Calculated properties

[transition-state theory with Eckart tunneling on r2SCAN-D4//ωB97X-D3(BJ)] MoO2I2 + H2 → Mo(OH)2I2 (addition, gas phase) (remark: not checked against measurements; needs a change of spin, so may be far slower; may be far slower at low pressure; a path in another spin may be far faster): log10(k_∞/cm³ molecule⁻¹ s⁻¹) at 100 °C on the singlet surface = -38.6, log10(k_∞/cm³ molecule⁻¹ s⁻¹) at 200 °C on the singlet surface = -34.0, log10(k_∞/cm³ molecule⁻¹ s⁻¹) at 300 °C on the singlet surface = -30.5, log10(k_∞/cm³ molecule⁻¹ s⁻¹) at 400 °C on the singlet surface = -27.9
[transition-state theory with Eckart tunneling on PW6B95-D3(BJ)//ωB97X-D3(BJ)] gas-phase protolysis NiCp2 + HCl → NiCpCl + CpH (remark: the same calculation in ωB97M-V missed its lab check on rates; part of the path wasn't followed, so the barrier may be higher): common logarithm of the high-pressure limiting rate coefficient in cm³ molecule⁻¹ s⁻¹ at 100 °C = -20.3, common logarithm of the high-pressure limiting rate coefficient in cm³ molecule⁻¹ s⁻¹ at 200 °C = -18.6, common logarithm of the high-pressure limiting rate coefficient in cm³ molecule⁻¹ s⁻¹ at 300 °C = -17.4, common logarithm of the high-pressure limiting rate coefficient in cm³ molecule⁻¹ s⁻¹ at 400 °C = -16.6
[transition-state theory with Eckart tunneling on PW6B95-D3(BJ)//ωB97X-D3(BJ)] gas-phase reaction between BCl3 and SiCl2 yielding the insertion product BCl2SiCl3 (remark: the same calculation in ωB97M-V missed its lab check on rates; may be far slower at low pressure): common logarithm of the high-pressure limiting rate coefficient in cm³ molecule⁻¹ s⁻¹ at 100 °C = -14.5, common logarithm of the high-pressure limiting rate coefficient in cm³ molecule⁻¹ s⁻¹ at 200 °C = -14.4, common logarithm of the high-pressure limiting rate coefficient in cm³ molecule⁻¹ s⁻¹ at 300 °C = -14.4, common logarithm of the high-pressure limiting rate coefficient in cm³ molecule⁻¹ s⁻¹ at 400 °C = -14.3
[transition-state theory with Eckart tunneling on PBE0-D3(BJ)//ωB97X-D3(BJ)] the gas-phase ligand exchange Nb(CH3)3Cl2 + SiH2Cl2 → Nb(CH3)2Cl3 + SiH2ClCH3 (remark: not checked against measurements): common logarithm of the high-pressure limiting rate coefficient in cm³ molecule⁻¹ s⁻¹ at 100 °C = -35.3, common logarithm of the high-pressure limiting rate coefficient in cm³ molecule⁻¹ s⁻¹ at 200 °C = -31.1, common logarithm of the high-pressure limiting rate coefficient in cm³ molecule⁻¹ s⁻¹ at 300 °C = -28.3, common logarithm of the high-pressure limiting rate coefficient in cm³ molecule⁻¹ s⁻¹ at 400 °C = -26.3
[transition-state theory with Eckart tunneling on PBE0-D3(BJ)//ωB97X-D3(BJ)] gas-phase formation of GeH3SiH3 and SiH4 from GeH4 and Si2H6 by silylation (remark: not checked against measurements): common logarithm of the high-pressure limiting rate coefficient in cm³ molecule⁻¹ s⁻¹ at 100 °C = -51.2, common logarithm of the high-pressure limiting rate coefficient in cm³ molecule⁻¹ s⁻¹ at 200 °C = -43.0, common logarithm of the high-pressure limiting rate coefficient in cm³ molecule⁻¹ s⁻¹ at 300 °C = -37.5, common logarithm of the high-pressure limiting rate coefficient in cm³ molecule⁻¹ s⁻¹ at 400 °C = -33.7
[transition-state theory with Eckart tunneling on ωB97M-V//ωB97X-D3(BJ)] ligand-exchange pathway from PtCl2(CO)2 + BH3 to PtHCl(CO)2 + BH2Cl in the gas phase (remark: not checked against measurements; overstated, as the saddle lies below the reactants): common logarithm of the high-pressure limiting rate coefficient in cm³ molecule⁻¹ s⁻¹ at 100 °C = -12.1, common logarithm of the high-pressure limiting rate coefficient in cm³ molecule⁻¹ s⁻¹ at 200 °C = -12.3, common logarithm of the high-pressure limiting rate coefficient in cm³ molecule⁻¹ s⁻¹ at 300 °C = -12.5, common logarithm of the high-pressure limiting rate coefficient in cm³ molecule⁻¹ s⁻¹ at 400 °C = -12.6
[transition-state theory with Eckart tunneling on r2SCAN-D4//ωB97X-D3(BJ)] gas-phase abstraction Ir(EtCp)(cod) + CH3 → Ir(cyclo[C(CHCH3)CHCHCHCH])(cod) + CH4, cod: 1,5-cyclooctadiene (remark: not checked against measurements): common logarithm of the high-pressure limiting rate coefficient in cm³ molecule⁻¹ s⁻¹ at 100 °C = -15.9, common logarithm of the high-pressure limiting rate coefficient in cm³ molecule⁻¹ s⁻¹ at 200 °C = -15.5, common logarithm of the high-pressure limiting rate coefficient in cm³ molecule⁻¹ s⁻¹ at 300 °C = -15.1, common logarithm of the high-pressure limiting rate coefficient in cm³ molecule⁻¹ s⁻¹ at 400 °C = -14.8
[transition-state theory with Eckart tunneling on ωB97M-V//ωB97X-D3(BJ)] gas-phase oxidative addition of NH3 to IrCl(CO)3 to form IrH(NH2)Cl(CO)3 (remark: this method missed its lab check on rates; may be far slower at low pressure): common logarithm of the high-pressure limiting rate coefficient in cm³ molecule⁻¹ s⁻¹ at 100 °C = -36.6, common logarithm of the high-pressure limiting rate coefficient in cm³ molecule⁻¹ s⁻¹ at 200 °C = -31.8, common logarithm of the high-pressure limiting rate coefficient in cm³ molecule⁻¹ s⁻¹ at 300 °C = -28.6, common logarithm of the high-pressure limiting rate coefficient in cm³ molecule⁻¹ s⁻¹ at 400 °C = -26.3
[transition-state theory with Eckart tunneling on PW6B95-D3(BJ)//ωB97X-D3(BJ)] ligand-exchange pathway from Ga(CH3)3 + SiCl4 to Ga(CH3)2Cl + SiCl3CH3 in the gas phase (remark: not checked against measurements): common logarithm of the high-pressure limiting rate coefficient in cm³ molecule⁻¹ s⁻¹ at 100 °C = -29.4, common logarithm of the high-pressure limiting rate coefficient in cm³ molecule⁻¹ s⁻¹ at 200 °C = -26.4, common logarithm of the high-pressure limiting rate coefficient in cm³ molecule⁻¹ s⁻¹ at 300 °C = -24.3, common logarithm of the high-pressure limiting rate coefficient in cm³ molecule⁻¹ s⁻¹ at 400 °C = -22.9
[transition-state theory with Eckart tunneling on PBE0-D3(BJ)//ωB97X-D3(BJ)] the gas-phase oxidative addition Ru(tmm)(CO)2 + CH3CH2I → Ru(C2H5)(tmm)I(CO)2, tmm: trimethylenemethane (remark: the same calculation in ωB97M-V missed its lab check on rates; may be far slower at low pressure; backside and radical paths weren't searched): common logarithm of the high-pressure limiting rate coefficient in cm³ molecule⁻¹ s⁻¹ at 100 °C = -23.1, common logarithm of the high-pressure limiting rate coefficient in cm³ molecule⁻¹ s⁻¹ at 200 °C = -21.5, common logarithm of the high-pressure limiting rate coefficient in cm³ molecule⁻¹ s⁻¹ at 300 °C = -20.4, common logarithm of the high-pressure limiting rate coefficient in cm³ molecule⁻¹ s⁻¹ at 400 °C = -19.6
[transition-state theory with Eckart tunneling on ωB97M-V//ωB97X-D3(BJ)] gas-phase protolysis Pt(CH3)2(cod) + N2H4 → Pt(NH2NH)(CH3)(cod) + CH4, cod: 1,5-cyclooctadiene (remark: this method missed its lab check on rates): common logarithm of the high-pressure limiting rate coefficient in cm³ molecule⁻¹ s⁻¹ at 100 °C = -35.4, common logarithm of the high-pressure limiting rate coefficient in cm³ molecule⁻¹ s⁻¹ at 200 °C = -31.3, common logarithm of the high-pressure limiting rate coefficient in cm³ molecule⁻¹ s⁻¹ at 300 °C = -28.4, common logarithm of the high-pressure limiting rate coefficient in cm³ molecule⁻¹ s⁻¹ at 400 °C = -26.4
[transition-state theory with Eckart tunneling on PBE0-D3(BJ)//ωB97X-D3(BJ)] protolysis reaction NbCl5(g) + (CH3)2NNH2(g) → Nb(CH3N(CH3)NH)Cl4(g) + HCl(g) (remark: the same calculation in ωB97M-V missed its lab check on rates; overstated, as the saddle lies below the reactants): common logarithm of the high-pressure limiting rate coefficient in cm³ molecule⁻¹ s⁻¹ at 100 °C = -12.8, common logarithm of the high-pressure limiting rate coefficient in cm³ molecule⁻¹ s⁻¹ at 200 °C = -13.3, common logarithm of the high-pressure limiting rate coefficient in cm³ molecule⁻¹ s⁻¹ at 300 °C = -13.6, common logarithm of the high-pressure limiting rate coefficient in cm³ molecule⁻¹ s⁻¹ at 400 °C = -13.8